{"compound": "phosphosilicate glass with one P to eight Si (modelled as Si32P4O74)", "system": "one Ne atom, at one cell's bottleneck, in a ring of 6 Si and 6 O atoms, centred 2.25 Å from the nearest atom of the undisturbed glass, closest contact Ne to O 2.46 Å", "method": "r2SCAN+rVV10", "remark": "the glass is a bond-switching model; the top is approximate, as no saddle converged", "hop length d over the migration barrier [Å]": 5.1, "maximum displacement of any glass atom between the initial and final states of the hop [Å]": 1.1, "single-hop migration barrier from the shallower site (coarser settings) [eV]": 0.34, "hopping barrier for that one jump from its deeper minimum, using coarser settings [eV]": 0.49}
{"compound": "amorphous Si42C10O64 cell representing H-free SiOC with 9 at.% C", "system": "one Kr atom, at one cell's limiting aperture, a ring window of 10 Si, 1 C and 9 O atoms, centered 2.31 Å from the closest atom of the undeformed glass, nearest contact Kr–O 2.62 Å", "method": "r2SCAN+rVV10", "remark": "the glass is a bond-switching model", "hop length d over the migration barrier [Å]": 6.1, "maximum displacement of any glass atom between the initial and final states of the hop [Å]": 0.1, "single-hop migration barrier from the shallower site (coarser settings) [eV]": 1.71, "hopping barrier for that one jump from its deeper minimum, using coarser settings [eV]": 1.71}
{"compound": "amorphous HfSiO4", "system": "one N2 molecule, at one cell's bottleneck, in a ring of 2 Hf, 6 Si and 8 O atoms, centred 1.5 Å from the nearest atom of the undisturbed glass, closest contact N to O 2.46 Å", "method": "r2SCAN+rVV10", "remark": "a learned potential made the glass; bonds of the glass change", "hop length d over the migration barrier [Å]": 4.5, "maximum displacement of any glass atom between the initial and final states of the hop [Å]": 0.2, "single-hop migration barrier from the shallower site (coarser settings) [eV]": 0.79, "hopping barrier for that one jump from its deeper minimum, using coarser settings [eV]": 0.80}
{"compound": "amorphous SiO2 (low density)", "system": "one Cl2 molecule, one amorphous cell, at its Si10O10 ring bottleneck, nearest atom 2.78 Å from the center in the gas-free matrix, minimum penetrant–matrix distance Cl–O 2.86 Å", "method": "r2SCAN+rVV10", "remark": "the glass is a bond-switching model", "hop length d over the migration barrier [Å]": 3.4, "maximum displacement of any glass atom between the initial and final states of the hop [Å]": 0.2, "single-hop migration barrier from the shallower site (coarser settings) [eV]": 0.13, "hopping barrier for that one jump from its deeper minimum, using coarser settings [eV]": 0.44}
{"compound": "porous methylated silica glass (SiCOH) containing two CH3 groups per three Si (modeled by Si27C18O45H54)", "system": "one Xe atom, bottleneck of one cell, d(center–nearest atom) = 2.52 Å in the unperturbed host, guest–host d_min = 3.04 Å for Xe···H", "method": "r2SCAN+rVV10", "remark": "the glass is a bond-switching model; the top is approximate, as no saddle converged", "hop length d over the migration barrier [Å]": 5.2, "maximum displacement of any glass atom between the initial and final states of the hop [Å]": 0.4, "single-hop migration barrier from the shallower site (coarser settings) [eV]": 0.09, "hopping barrier for that one jump from its deeper minimum, using coarser settings [eV]": 0.12}
{"compound": "amorphous carbon-doped silicon oxide (SiCOH) with a methyl/Si molar ratio of one third (represented by Si30C10O55H30)", "system": "one H2 molecule, at the bottleneck in one periodic cell, closest contact 2.19 Å between H of the gas and H of the glass, opening centred 2.27 Å from the nearest atom of the undisturbed structure", "method": "r2SCAN+rVV10", "remark": "the glass is a bond-switching model; the gas only turns or shifts at the saddle; the top is approximate, as no saddle converged", "hop length d over the migration barrier [Å]": 0.3, "maximum displacement of any glass atom between the initial and final states of the hop [Å]": 0.0, "single-hop migration barrier from the shallower site (coarser settings) [eV]": 0.17, "hopping barrier for that one jump from its deeper minimum, using coarser settings [eV]": 0.18}
{"compound": "fluorosilicate glass (SiOF) with 7% F (modelled as Si36F8O68)", "system": "one Ne atom, at one cell's bottleneck, in a ring of 11 Si and 11 O atoms, centred 2.17 Å from the nearest atom of the undisturbed glass, closest contact Ne to O 2.53 Å", "method": "r2SCAN+rVV10", "remark": "the glass is a bond-switching model", "hop length d over the migration barrier [Å]": 6.2, "maximum displacement of any glass atom between the initial and final states of the hop [Å]": 0.2, "single-hop migration barrier from the shallower site (coarser settings) [eV]": 0.25, "hopping barrier for that one jump from its deeper minimum, using coarser settings [eV]": 0.31}
{"compound": "borophosphosilicate glass with a 3:2:14 molar ratio of boron to phosphorus to silicon (model composition Si28B6P4O75)", "system": "one N2 molecule, at one cell's bottleneck, in a ring of 5 Si, 1 B, 1 P and 7 O atoms, centred 2.26 Å from the nearest atom of the undisturbed glass, closest contact N to B 2.54 Å", "method": "r2SCAN+rVV10", "remark": "the glass is a bond-switching model", "hop length d over the migration barrier [Å]": 7.3, "maximum displacement of any glass atom between the initial and final states of the hop [Å]": 0.1, "single-hop migration barrier from the shallower site (coarser settings) [eV]": 0.91, "hopping barrier for that one jump from its deeper minimum, using coarser settings [eV]": 0.94}
{"compound": "amorphous phase of AlN", "system": "one Ar atom, at the migration bottleneck of one model cell, inside a ring containing 5 Al and 5 N, centre 1.44 Å from the nearest atom of the guest-free glass, minimum guest–host distance 2.21 Å (Ar–Al)", "method": "r2SCAN+rVV10", "remark": "a learned potential made the glass; bonds of the glass change; a lower path may be missing", "hop length d over the migration barrier [Å]": 4.5, "maximum displacement of any glass atom between the initial and final states of the hop [Å]": 2.6, "single-hop migration barrier from the shallower site (coarser settings) [eV]": 2.39, "hopping barrier for that one jump from its deeper minimum, using coarser settings [eV]": 2.90}
{"compound": "amorphous hydrogenated silicon nitride (SiN:H) with 20 atomic percent hydrogen (simulation cell Si44N62H26)", "system": "one H2O molecule, one amorphous cell, at its Si9N9 ring bottleneck, nearest atom 1.4 Å from the center in the gas-free matrix, minimum penetrant–matrix distance H–N 1.49 Å", "method": "r2SCAN+rVV10", "remark": "the glass is a bond-switching model; for the intact gas, which may also react with the glass", "hop length d over the migration barrier [Å]": 3.5, "maximum displacement of any glass atom between the initial and final states of the hop [Å]": 0.9, "single-hop migration barrier from the shallower site (coarser settings) [eV]": 0.74, "hopping barrier for that one jump from its deeper minimum, using coarser settings [eV]": 1.23}
{"compound": "amorphous phase of Si4O5N2", "system": "one HCl molecule, at one cell's limiting aperture, a ring window of 8 Si, 4 N and 4 O atoms, centered 1.86 Å from the closest atom of the undeformed glass, nearest contact H–O 2.03 Å", "method": "r2SCAN+rVV10", "remark": "a learned potential made the glass; for the intact gas, which may also react with the glass", "hop length d over the migration barrier [Å]": 5.0, "maximum displacement of any glass atom between the initial and final states of the hop [Å]": 0.4, "single-hop migration barrier from the shallower site (coarser settings) [eV]": 1.82, "hopping barrier for that one jump from its deeper minimum, using coarser settings [eV]": 3.16}
{"compound": "hydrogenated amorphous carbon (a-C:H) with 36% H (modelled as C96H54)", "system": "one Xe atom, at one cell's bottleneck, in a ring of 15 C atoms, centred 0.39 Å from the nearest atom of the undisturbed glass, closest contact Xe to C 2.04 Å", "method": "r2SCAN+rVV10", "remark": "the glass is a bond-switching model; the gas is partly an ion, which semilocal DFT favours", "hop length d over the migration barrier [Å]": 7.2, "maximum displacement of any glass atom between the initial and final states of the hop [Å]": 3.4, "single-hop migration barrier from the shallower site (coarser settings) [eV]": 6.68, "hopping barrier for that one jump from its deeper minimum, using coarser settings [eV]": 7.16}
{"compound": "amorphous phase of Si2N2O", "system": "one He atom, at one cell's limiting aperture, a ring window of 6 Si, 5 N and 1 O atoms, centered 1.97 Å from the closest atom of the undeformed glass, nearest contact He–O 2.09 Å", "method": "r2SCAN+rVV10", "remark": "a learned potential made the glass", "hop length d over the migration barrier [Å]": 6.5, "maximum displacement of any glass atom between the initial and final states of the hop [Å]": 0.1, "single-hop migration barrier from the shallower site (coarser settings) [eV]": 0.46, "hopping barrier for that one jump from its deeper minimum, using coarser settings [eV]": 0.80}
{"compound": "amorphous SiOCN (hydrogen content 11 at.%, cell composition Si40O40N18C10H14)", "system": "one CO2 molecule, at one cell's bottleneck, in a ring of 8 Si, 1 C, 2 N and 5 O atoms, centred 2.17 Å from the nearest atom of the undisturbed glass, closest contact C to H 2.35 Å", "method": "r2SCAN+rVV10", "remark": "the glass is a bond-switching model; for the intact gas, which may also react with the glass", "hop length d over the migration barrier [Å]": 2.2, "maximum displacement of any glass atom between the initial and final states of the hop [Å]": 0.1, "single-hop migration barrier from the shallower site (coarser settings) [eV]": 0.10, "hopping barrier for that one jump from its deeper minimum, using coarser settings [eV]": 0.13}
{"compound": "non-crystalline sp² BN", "system": "one H2 molecule, one amorphous cell, at its B9N9 ring bottleneck, nearest atom 2.15 Å from the center in the gas-free matrix, minimum penetrant–matrix distance H–N 1.96 Å", "method": "r2SCAN+rVV10", "remark": "the glass is a bond-switching model; for the intact gas, which may also react with the glass", "hop length d over the migration barrier [Å]": 5.9, "maximum displacement of any glass atom between the initial and final states of the hop [Å]": 0.1, "single-hop migration barrier from the shallower site (coarser settings) [eV]": 0.45, "hopping barrier for that one jump from its deeper minimum, using coarser settings [eV]": 0.53}
{"compound": "amorphous phase of Al2O3", "system": "one Kr atom, bottleneck of one cell, d(center–nearest atom) = 1.73 Å in the unperturbed host, guest–host d_min = 2.57 Å for Kr···O", "method": "r2SCAN+rVV10", "remark": "a learned potential made the glass; bonds of the glass change; the gas only turns or shifts at the saddle; one of the path's saddles is unconfirmed, so the barrier may be too low; a lower path may be missing", "hop length d over the migration barrier [Å]": 0.6, "maximum displacement of any glass atom between the initial and final states of the hop [Å]": 2.2, "single-hop migration barrier from the shallower site (coarser settings) [eV]": 1.98, "hopping barrier for that one jump from its deeper minimum, using coarser settings [eV]": 2.38}
{"compound": "hydrogenated amorphous SiCN with 21 atomic percent hydrogen (simulated as Si46N32C26H28)", "system": "one CH4 molecule, in one cell's bottleneck window, ringed by 7 Si, 2 C and 5 N, centered 0.42 Å from the nearest glass atom before guest insertion, minimum H–Si separation 1.86 Å", "method": "r2SCAN+rVV10", "remark": "the glass is a bond-switching model; bonds of the glass change; for the intact gas, which may also react with the glass", "hop length d over the migration barrier [Å]": 4.1, "maximum displacement of any glass atom between the initial and final states of the hop [Å]": 1.7, "single-hop migration barrier from the shallower site (coarser settings) [eV]": 0.60, "hopping barrier for that one jump from its deeper minimum, using coarser settings [eV]": 3.53}
{"compound": "hydrogenated amorphous SiCN with 39 atomic percent hydrogen (simulated as Si36N22C28H54)", "system": "one Xe atom, bottleneck of one cell, d(center–nearest atom) = 1.57 Å in the unperturbed host, guest–host d_min = 2.81 Å for Xe···H", "method": "r2SCAN+rVV10", "remark": "the glass is a bond-switching model", "hop length d over the migration barrier [Å]": 8.1, "maximum displacement of any glass atom between the initial and final states of the hop [Å]": 0.2, "single-hop migration barrier from the shallower site (coarser settings) [eV]": 0.85, "hopping barrier for that one jump from its deeper minimum, using coarser settings [eV]": 0.85}
{"compound": "amorphous phase of Nb2O5", "system": "one He atom, one amorphous cell, at its Nb6O6 ring bottleneck, nearest atom 2.08 Å from the center in the gas-free matrix, minimum penetrant–matrix distance He–O 2.35 Å", "method": "r2SCAN+rVV10", "remark": "a learned potential made the glass", "hop length d over the migration barrier [Å]": 4.2, "maximum displacement of any glass atom between the initial and final states of the hop [Å]": 0.2, "single-hop migration barrier from the shallower site (coarser settings) [eV]": 0.11, "hopping barrier for that one jump from its deeper minimum, using coarser settings [eV]": 0.19}
{"compound": "amorphous phase of Al2SiO5", "system": "one triplet O2 molecule, bottleneck of a single cell, ring of 3 Al + 4 Si + 7 O, center 1.56 Å from nearest unperturbed host atom, min. contact O–O 2.28 Å", "method": "r2SCAN+rVV10", "remark": "a learned potential made the glass; bonds of the glass change; the search can miss sites where the gas takes an electron or reacts", "hop length d over the migration barrier [Å]": 6.4, "maximum displacement of any glass atom between the initial and final states of the hop [Å]": 0.7, "single-hop migration barrier from the shallower site (coarser settings) [eV]": 1.17, "hopping barrier for that one jump from its deeper minimum, using coarser settings [eV]": 2.16}
{"compound": "amorphous SiO2 with one OH group per six Si atoms (Si36O75H6 model)", "system": "one Ar atom, one amorphous cell, at its Si7O7 ring bottleneck, nearest atom 2.17 Å from the center in the gas-free matrix, minimum penetrant–matrix distance Ar–O 2.69 Å", "method": "r2SCAN+rVV10", "remark": "the glass is a bond-switching model", "hop length d over the migration barrier [Å]": 4.4, "maximum displacement of any glass atom between the initial and final states of the hop [Å]": 0.5, "single-hop migration barrier from the shallower site (coarser settings) [eV]": 0.28, "hopping barrier for that one jump from its deeper minimum, using coarser settings [eV]": 1.13}
{"compound": "organosilicate glass (SiCOH) with 25% of the bridging O atoms replaced by CH2 (Si32C16O48H32 supercell)", "system": "one H2 molecule, bottleneck of one supercell, Si9C1O8 ring, centered 2.17 Å from the nearest atom of the pristine host, shortest guest–host distance 2.06 Å for H···H", "method": "r2SCAN+rVV10", "remark": "the glass is a bond-switching model", "hop length d over the migration barrier [Å]": 5.7, "maximum displacement of any glass atom between the initial and final states of the hop [Å]": 0.0, "single-hop migration barrier from the shallower site (coarser settings) [eV]": 0.40, "hopping barrier for that one jump from its deeper minimum, using coarser settings [eV]": 0.45}
{"compound": "amorphous SiOₓ with x = 1.75 (modelled as Si40O70)", "system": "one H2 molecule, at one cell's bottleneck, in a ring of 8 Si and 7 O atoms, centred 2.58 Å from the nearest atom of the undisturbed glass, closest contact H to O 2.63 Å", "method": "r2SCAN+rVV10", "remark": "the glass is a bond-switching model", "hop length d over the migration barrier [Å]": 4.1, "maximum displacement of any glass atom between the initial and final states of the hop [Å]": 0.0, "single-hop migration barrier from the shallower site (coarser settings) [eV]": 0.21, "hopping barrier for that one jump from its deeper minimum, using coarser settings [eV]": 0.21}
{"compound": "hydrogenated amorphous silicon-carbon alloy (a-SiC:H) with 42 at.% H (model composition Si40C44H60)", "system": "one triplet O2 molecule, bottleneck of one cell, d(center–nearest atom) = 1.3 Å in the unperturbed host, guest–host d_min = 2.06 Å for O···H", "method": "r2SCAN+rVV10", "remark": "the glass is a bond-switching model; the search can miss sites where the gas takes an electron or reacts", "hop length d over the migration barrier [Å]": 7.2, "maximum displacement of any glass atom between the initial and final states of the hop [Å]": 0.5, "single-hop migration barrier from the shallower site (coarser settings) [eV]": 0.87, "hopping barrier for that one jump from its deeper minimum, using coarser settings [eV]": 1.01}